Calculated properties

Q: What does TASK give for interstitial O near the interface of nitrided SiO2 on Si(110) (0.4 Å into the amorphous SiO2 from interface 2, bonded to 2 Si at charge 0) (remark: one site in one model; shallow levels aren't counted; the defect moves or rebonds away from this site)?
A: The stable charge state throughout the Si band gap is 0.00 e.

Task: estimate the HSE06 result for the Sb$_\text{Si}$-V$_\text{Si}$ complex in zinc-blende Si$_{0.5}$Ge$_{0.5}$ (atomically ordered alloy, net magnetization 0 μB/cell (q = +1), 1 μB/cell (q = 0)) (remark: the same atoms are lower as another defect; the spin is unsure).
Answer: ΔQ (+1/0) 2.68 amu^½ Å and largest shift in atomic position between the relaxed +1 and 0 charge states 0.14 Å

Task: estimate the rev-vdW-DF2 result for CH$_3$CH$_2$I* → CH$_2$CH$_2$I* + H* on Mo(110) already carrying 1.7 × 10¹⁴ C$_6$H$_6$/cm² (supercell area of 1.75 nm²) (remark: the saddle is mainly another motion than the bond's breaking; a reactant or product has no intact minimum; further bonds break past the saddle).
Answer: breaking C-H bond distance at the TS 1.17 Å, magnitude of the imaginary vibrational wavenumber at the saddle point, slab kept rigid 23 cm^-1, q$_{Bader}$(ads) at the TS -0.44 e and zero-point energy contribution to the forward activation barrier -0.07 eV

Q: What does PBE0-D3(BJ)/SMD//B3LYP-D4 give for breaking of the Si–N bond in the SiCN model compound Si(CH$_3$)$_2$(NH$_2$)-NHSiH$_3$ by HF combined with HCl under aqueous conditions (3 more waters included explicitly, 1 mol dm⁻³ etchant with its components already associated, proceeds associatively) (remark: this method missed its lab check; in ωB97M-V/SMD it lies below a neighboring minimum, so is no barrier from that side)?
A: The Gibbs free energy of the second transition state (H transfer) relative to the separated reactants at 25 °C is -39.3 kJ/mol.

Task: estimate the ωB97X-D3(BJ) result for the gas-phase insertion reaction of SiF$_2$ with Pt(CH$_3$)$_2$(CO)$_2$ giving Pt(SiF$_2$CH$_3$)(CH$_3$)(CO)$_2$.
Answer: length of the reacting Pt–C bond in the first reactant 2.09 Å, Mayer bond order of the first reactant's reacting platinum–carbon bond 0.88 and Hirshfeld charge of Pt in the first reactant 0.27 e

Q: What does r2SCAN+rVV10 give for antipolar orthorhombic (Pbca) HfO$_2$ doped with 6.25 cat.% Ba, charge-compensated by oxygen vacancies on 3.12% of the O sites (ε$_{xx}$ = ε$_{yy}$ = +2% referred to the polar phase's (111) plane, this phase's own lowest-energy orientation, one SQS realization, Hf$_{30}$Ba$_2$O$_{62}$)?
A: The average effective coordination number of Ba is 7.4, the average bond length of Ba is 2.647 Å, the average effective coordination number of Hf is 6.5, the average bond length of Hf is 2.137 Å, the average effective coordination number of O is 3.2 and the average bond length of O is 2.138 Å.

Q: What does RPBE//rev-vdW-DF2 give for Cu(CH3C(O)CHC(CH2)O) adsorbed on Al/Cu-terminated θ-CuAl2(101) (remark: the same calculation in rev-vdW-DF2 missed its lab check; some starts fell apart, so it may be short-lived)?
A: The formation energy referenced to solid Cu and gas-phase CH$_4$, H$_2$O and H$_2$ is 6.05 eV.

Task: estimate the HSE06 on r2SCAN geometries result for an In atom (with a share of the trapped electrons; neighbours O at 2.07, 2.22, 2.50 and 2.51 Å; nearest metal Zn at 2.54 Å; 1.91 Å from the defect) at an O vacancy with one H 2.5 Å away (charge -1; as H on metal; the missing O was bonded to 1 In and 2 Zn; the metals nearest to the vacant site are Zn at 1.2 Å, In at 1.9 Å, Zn at 2.8 Å, Ga at 3.1 Å and Ga at 3.4 Å) in low-density amorphous InGaZnO$_4$ (5.24 g/cm³) (remark: such values missed their lab check, which had only other elements; a learned potential made the glass; metals trap two of the electrons, and in HSE06 such forms are almost never as stable as charge +1).
Answer: ¹¹⁵In C_Q -572 MHz and asymmetry parameter of the nuclear quadrupole interaction 0.63

Q: What does HISS give for Co on Hf's site in HfSiO4 (space group I41/amd) (net spin 6 μB at charge +1 and 5 μB at charge 0) (remark: the same atoms are lower as another defect; the spin is unsure)?
A: The ΔQ (+1/0) is 3.20 amu^½ Å and the largest shift in atomic position between the relaxed +1 and 0 charge states is 0.23 Å.

Task: estimate the r2SCAN+rVV10//rev-vdW-DF2 result for the reaction SiHCH2CHCH2* → SiCH2CHCH2* + H* on Ni/Si-terminated NiSi(010) (axes b < a < c) (remark: not checked against measurements).
Answer: ΔE$_{rxn}$ (species adsorbed separately) -0.06 eV

Q: What does r2SCAN give for an O atom (of a hydroxyl; neighbours Ga at 1.92 Å (which has 4 O), Zn at 2.21 Å (3 O), In at 2.23 Å (6 O); H at 1.007 Å; 1.01 Å from the defect) at interstitial H (charge -1; as a hydroxyl; nearest metals Ga at 2.3 Å, Zn at 2.6 Å, In at 2.7 Å, Ga at 2.8 Å and In at 2.8 Å) in a-InGaZnO (In:Ga:Zn = 3:1:2) (remark: such values missed their lab check; a learned potential made the glass; it may ionize in a larger cell; metals trap two of the electrons, and in HSE06 such forms are almost never as stable as charge +1; the sign means little, as η is near 1)?
A: The electric quadrupole coupling constant C_Q of the O-17 nucleus is 3.81 MHz and the asymmetry parameter of the nuclear quadrupole interaction is 0.95.

Q: What does LAK on r2SCAN geometries give for an In atom (bonded to 6 O; 2.20 Å from the defect) at an O vacancy (charge +2; the missing O was bonded to 3 In and 1 Ga; nearest metals In at 2.1 Å, In at 2.2 Å, In at 2.6 Å, Ga at 2.6 Å and In at 3.6 Å) in indium gallium oxide (amorphous, 3 In per 1 Ga) (remark: such values missed their lab check, which had only other elements; a learned potential made the glass)?
A: The ¹¹⁵In C_Q is 150 MHz.

Q: What does optB86b-vdW on r2SCAN geometries give for Ge migration by the vacancy mechanism in VN (space group P-6m2) (on N's site, paired with a vacancy of N) (remark: not checked against measurements; a structure wasn't relaxed in its final electronic state)?
A: The solute–vacancy binding enthalpy at 0 K (positive when the pair is bound) is 0.47 eV.

Q: What does HSE06 give for Sn on Si's site next to interstitial O in α-quartz SiO2 (space group P3221) (in its lowest form at each charge) (remark: the supercell may bias an open shell's anisotropy; not checked against measurements)?
A: The change in defect formation energy at -1.5% volumetric strain under hydrostatic deformation, charge state +2, Fermi level at the VBM is 64 meV, the change in defect formation energy at +1.5% volumetric strain under hydrostatic deformation, charge state +2, Fermi level at the VBM is -52 meV, the formation energy at -2% (001) biaxial strain relative to the unstrained crystal, charge state +2, Fermi level at the valence band maximum is 124 meV, the formation energy at +2% (001) biaxial strain relative to the unstrained crystal, charge state +2, Fermi level at the valence band maximum is -80 meV, the change in defect formation energy at -1% strain under uniaxial stress along [100] for charge state +2, most favorable orientation, Fermi level at the VBM is -19 meV and the change in defect formation energy at +1% strain under uniaxial stress along [100] for charge state +2, most favorable orientation, Fermi level at the VBM is -45 meV.

Q: What does HSE06 (partly with r2SCAN force constants) + T-matrix and Boltzmann transport give for Sr on Si's site in β-Si3N4 (space group P63/m) (charge -2, Sr relaxed off the site, like an interstitial beside a vacancy, no free-carrier scattering, averaged over directions) (remark: the same calculation in r2SCAN missed its lab check on dopants that give free carriers; the defect's scattering is probably a little low; this method makes the pure crystal's conductivity far too high)?
A: The lattice thermal conductivity at 300 K for a defect concentration of 1 × 10¹⁷ cm⁻³ is 203 W m⁻¹ K⁻¹, the lattice thermal conductivity at 300 K for a defect concentration of 1 × 10¹⁸ cm⁻³ is 193 W m⁻¹ K⁻¹, the lattice thermal conductivity at 300 K for a defect concentration of 1 × 10¹⁹ cm⁻³ is 147 W m⁻¹ K⁻¹ and the lattice contribution to the thermal conductivity at 300 K with 1 × 10²⁰ defects per cm³ is 62.3 W m⁻¹ K⁻¹.

Task: estimate the HSE06-D3(BJ)//r2SCAN+rVV10 result for the ligand transfer F* + Al(CH3)3 → CH3* + AlF(CH3)2, which hands CH3 to a top Hf atom (originally bonded to 6 F) on amorphous form of HfF$_4$ (1.39 nm² supercell) (remark: not checked against measurements; one site of one small amorphous model).
Answer: energy of the lowest-energy bound state located relative to the separated reactants -1.64 eV and ΔE (most strongly bound state found → separated products) 1.79 eV

Q: What does r2SCAN-D4//ωB97X-D3(BJ) give for the gas-phase dissociation W(CO)5(thf) → W(CO)4(thf) + CO (thf: tetrahydrofuran) (remark: not checked against measurements)?
A: The BDE at 0 K is 1.80 eV.

Task: estimate the LAK on r2SCAN geometries result for a Ga atom (bonded to 4 O; 3.97 Å from the defect) at interstitial H (charge +1; as a hydroxyl; nearest metals Ga at 2.4 Å, Zn at 2.7 Å, Ga at 2.8 Å, Zn at 2.8 Å and Ga at 3.4 Å) in gallium zinc oxide (amorphous, 1 Ga per 1 Zn) (remark: such values missed their lab check; a learned potential made the glass).
Answer: ⁷¹Ga quadrupole coupling constant (C_Q) -8.9 MHz

Q: What does r2SCAN+rVV10 give for antipolar o-Hf$_{0.75}$Zr$_{0.25}$O$_2$ (Pbca) with Si substituted at 6.25% of the cation sites (unstressed, disorder represented by a single Hf$_{23}$Zr$_7$Si$_2$O$_{64}$ quasirandom cell)?
A: The volume per cation is 32.67 Å^3.

Task: estimate the r2SCAN-D4//ωB97X-D3(BJ) result for the gas-phase dissociative ionization e⁻ + BMe2(NC4H8) → BMe(NC4H8)⁺ + CH3 + 2 e⁻ (ligand: pyrrolidino) (remark: not checked against measurements).
Answer: thermochemical threshold E$_{th}$(0 K) 9.64 eV

Task: estimate the r2SCAN result for an O atom (bonded to 3 In; 2.86 Å from the defect) at an O vacancy holding one H (charge +1; as H on metal; the missing O was bonded to 3 In; nearest metals In at 2.1 Å, In at 2.2 Å, In at 2.2 Å, In at 3.0 Å and In at 3.5 Å) in amorphous In-Ga-Zn oxide (In:Ga:Zn = 4:1:1) (remark: not checked against measurements; a learned potential made the glass; without the cell's charged background, about 0.2 eV higher per unit of positive charge; with the core hole its sign may differ).
Answer: initial-state chemical shift of the O 1s binding energy from its mean in the defect-free film 0.04 eV and O 1s BE shift (initial state only, same atom, defective minus pristine) 0.23 eV

Q: What does HSE06 on r2SCAN geometries give for a Zn atom (bonded to 4 O; 4.00 Å from the defect) at an O vacancy (charge 0; the missing O was bonded to 1 Ga and 2 Zn; nearest metals Ga at 1.5 Å, Zn at 1.7 Å, Zn at 2.2 Å, Zn at 3.1 Å and Zn at 3.2 Å) in amorphous In-Ga-Zn oxide (In:Ga:Zn = 1:1:4) (remark: such values missed their lab check; a learned potential made the glass; the sign means little, as η is near 1)?
A: The C_Q (e²qQ/h) of ⁶⁷Zn is 15.2 MHz.

Q: What does r2SCAN+rVV10 give for a metal-ferroelectric-metal stack of (111)-oriented Pca2_1 Hf$_{0.5}$Zr$_{0.5}$O$_2$ and Rh(111) electrodes at zero bias (6 cation planes thick, ordered alloy, fcc Rh strained to fit the film, abrupt single-domain model, polarization counted from cubic fluorite, polarized from bottom to top, with one O vacancy just under cation plane 6 from the bottom (by its place in the cubic fluorite), on a site that is fourfold in the bulk, one per 45 Å², neutral cell, planes counted from the interface that the polarization points away from) (remark: not checked against measurements)?
A: The average cation charge from Bader analysis in cation layer 1 is 2.59 e, the average cation charge from Bader analysis in cation layer 2 is 2.67 e, the average cation charge from Bader analysis in cation layer 3 is 2.67 e, the average cation charge from Bader analysis in cation layer 4 is 2.67 e, the average cation charge from Bader analysis in cation layer 5 is 2.66 e and the average cation charge from Bader analysis in cation layer 6 is 2.40 e.

Task: estimate the DD-PBE0 on r2SCAN geometries result for an extra Rh atom in amorphous SrTiO3 (charge +1, Fermi level at mid-gap, mean over cells' lowest sites) (remark: not checked against measurements; a learned potential made the glass).
Answer: solution energy relative to an isolated Rh atom -3.59 eV

Q: What does r2SCAN give for S in place of Mo at the coincidence heterointerface of tetragonal MoSi$_2$(110) and pure Ru(0001) (preferred site, one solute per 1.24 nm², interface cell of 7:19 surface cells, relative rotation 4.2°, strain applied to Ru 1.6% and 1.3%) (remark: an idealized interface, with no sites tried inside the Ru)?
A: The solute-to-nearest-Si distance for the S solute is 2.21 Å, the solute-to-nearest-Ru distance for the S solute is 2.53 Å, the solute-to-nearest-Mo distance for the S solute is 2.62 Å, the Bader charge of the S solute is -1.30 e and the Voronoi cell volume of the S solute is 14.9 Å^3.

Task: estimate the r2SCAN molecular dynamics result for the recoil ejection of Cl from the surface of initially clean W(110) with 14.2 Cl atoms added per nm² (PKA: outermost Cl with 1 Cl–W bond to the surface, direction: outward normal, cell: 0.85 nm², temperature: 0 K) (remark: not checked against measurements).
Answer: estimated asymptotic outward kinetic energy of Cl for an initial recoil energy of 4.749 eV 0.19 eV and estimated asymptotic outward kinetic energy of Cl for an initial recoil energy of 5.894 eV 1.48 eV

Task: estimate the r2SCAN ΔSCF on r2SCAN+rVV10 geometries result for a surface O atom (bonded to 2 H and 2 La; donating 2 H bonds to O; 0.3 Å above the adsorbate-free surface's top heavy atom) beside reacted HBr (split into Br (on La) and H (on O)) on (0001)-oriented hexagonal La$_2$O$_3$ with a hydroxylated surface carrying 10.0 OH sites per nm² (adsorbed at a surface density of 0.83 × 10¹⁴ per cm²) (remark: its lab check passed, but had no case like this; one of several forms of this termination; the surface is metastable, as it has a lower form; the substrate's O line converged slowly; other products may be lower).
Answer: initial-state contribution to the O 1s core-level shift relative to the substrate peak 2.13 eV

Q: What does r2SCAN-D4//ωB97X-D3(BJ) give for the gas-phase silylation W((CH3)3CN)2(N(CH3)2)2 + SiH4 → W((CH3)3CN)2(N(CH3)2)(SiH3) + HN(CH3)2 (remark: not checked against measurements)?
A: The Δ$_r$H(298 K) is 46.6 kJ/mol.

Task: estimate the rev-vdW-DF2 result for the elementary step SiHN(CH$_3$)$_2$* → N(CH$_3$)$_2$* + SiH* on CoSi$_2$(110) with mixed Co/Si termination (remark: not checked against measurements).
Answer: ΔE$_{rxn}$ (species adsorbed separately) -0.65 eV

Q: What does r2SCAN+rVV10//rev-vdW-DF2 give for CH$_3$CH$_2$OH* → CH$_2$CH$_2$OH* + H* on Ir(111) already carrying 2.9 × 10¹⁴ CH$_2$CHCH$_2$/cm² (supercell area of 1.03 nm²) (remark: the same calculation in rev-vdW-DF2 missed its lab check on clean surfaces' barriers; it binds differently on the clean surface)?
A: The difference in gas-referenced transition-state energy between the covered and clean surfaces (covered − clean) is 0.53 eV.

Q: What does rev-vdW-DF2 give for Ru(CH3)Cp(CO)2 adsorbed on Ru(0001) precovered with 7.5 CO per nm² (supercell area of 1.59 nm²)?
A: The shortest bond between an Ru atom of the adsorbate and an Ru atom of the surface is 2.78 Å, the smallest bond length between C of the adsorbate and Ru of the surface is 2.10 Å, the smallest bond length between O of the adsorbate and Ru of the surface is 2.15 Å, the length of the longest Ru-C bond within the adsorbed species is 2.36 Å, the maximum C-C bond length within the adsorbate is 1.45 Å and the carbon–oxygen bond length in the adsorbate is 1.25 Å.

Q: What does binary-encounter-Bethe (BEB) theory on G0W0 levels//ωB97X-D3(BJ) give for gaseous AlMe2(SiMe3) (name: dimethyl(trimethylsilyl)aluminium) (remark: not checked against measurements)?
A: The total electron impact ionisation cross-section at 70 eV is 23.8 Å², the total electron impact ionisation cross-section at 100 eV is 22.5 Å², the total electron impact ionisation cross-section at 200 eV is 17.1 Å², the total electron impact ionisation cross-section at 500 eV is 9.69 Å² and the total electron impact ionisation cross-section at 1000 eV is 5.79 Å².